Formula, Space group, Theory, Result
TlScSnS3, Cmcm, r2SCAN+rVV10, hole density-of-states effective mass 2.3 m_0; effective density of states at the valence band edge at room temperature 8.8e+19 cm^-3; energy separation between the two highest valence bands 0.20 eV
LaY4S5, Immm, r2SCAN, La 5d PDOS at E_F (states/eV/La atom) 0.73; La 4f PDOS at E_F (states/eV/La atom) 0.22; Y 4d PDOS at E_F (states/eV/Y atom) 0.77; S 3p PDOS at E_F (states/eV/S atom) 0.075
Mn4(C2O4)(PO4)2·2H2O, P21/c, r2SCAN+U+rVV10, electron effective mass m_n* (density of states) 21 m_0; electron effective density of states (Nc) at room temperature 2.5e+21 cm^-3; energy separation to the next conduction band of the same spin 0.00 eV; effective mass of a hole (m*_h) 3.0 m_0; hole density-of-states effective mass 9.1 m_0; effective density of states at the valence band edge at room temperature 6.9e+20 cm^-3
Y2CoSb, P21/m, r2SCAN, absolute value of the spin moment μ_S at the Y site (SOC included) 0.17 μB; absolute value of the spin moment μ_S at the Co site (SOC included) 1.60 μB